First-principles data

Sc3Hf2N4 (space group C2/m), (001)-oriented surface / r²SCAN / E_vac − EF: 3.7 eV
TaNbSi4 (space group F222), (101)-oriented surface, slab: large / the study of adsorption in BEEF-vdW (on RPBE's structures) / BEEF-vdW error estimate for E_ads(H): 0.06 eV
YNiPt2 (space group P63/mmc) / r²SCAN / incompressibility: 131 GPa
CaRe9Ru50 (space group P-62m) / PBEsol / magnetic moment: 0.0 μ_B/atom
SrRu2As2 (space group I4/mmm) / r²SCAN / magnetic moment: 0.0 μ_B/atom
MnIrB (space group Cmcm), (150) surface / r²SCAN / E_vac − EF: 4.9 eV
AuAl (space group P21/c) / r²SCAN / volume: 17 Å^3/atom
Be2C (space group Fm-3m), Li on Be's site / the study of a defect (r2SCAN+rVV10, against HSE06's band edges) / formation energy of the defect with the Fermi level at mid-gap, under growth conditions that favour it: 0.47 eV
LiY7SnSi7 (space group Pmmn) / r²SCAN / average surface energy of the equilibrium crystal shape: 0.54 J/m2 / area fraction of the dominant facet family in the Wulff shape: 66 % / flatness of the equilibrium crystal shape: 3.58 / equilibrium crystal shape (ECS) elongation: 1.24 / equilibrium morphology sphericity: 0.66 / energy of formation for a particle 5 nanometres in size: -0.676 eV/atom
In14Hf7Zr13N30 (space group Pm) / r²SCAN / volume: 15 Å^3/atom
ThNiIrGa2 (space group P4/nmm), (112)-oriented surface / r²SCAN / H adsorption energy (r2SCAN): -0.65 eV / ΔE_CH3* (r2SCAN): 0.58 eV / E_ads(H) − E_ads(CH3) (r²SCAN): -1.22 eV
CoPt5P (space group P4/mmm) / r²SCAN / heat of formation: -0.3 eV/atom
Co3Cu (space group R-3m), (0001) surface, slab: large / r²SCAN / H adsorption energy (r2SCAN): -0.40 eV / S adsorption energy (r2SCAN): -1.37 eV / r²SCAN adsorption energy difference ΔE_H* − ΔE_S*: 0.97 eV
manganese disilicide (MnSi2) (space group P4/mmm) / r²SCAN / crystal density: 4.81 g/cc / formation energy with respect to competing phases: 44 meV atom⁻¹ / cohesive energy (E_coh): 4.38 eV/atom / total DOS at the Fermi energy: 0.35 per eV per atom; vs experiment: MnSi2 (tetragonal): density 5.24 g/cm³
Ni13Ir3 (space group Amm2), (111) surface / RPBE / RPBE adsorption energy of O: 0.25 eV / RPBE adsorption energy of C: 1.82 eV / ΔE_C* − ΔE_O* (RPBE): 1.58 eV
KInTe2 (space group I4/mcm) / r2SCANh / magnetic moment: 0.0 μ_B/atom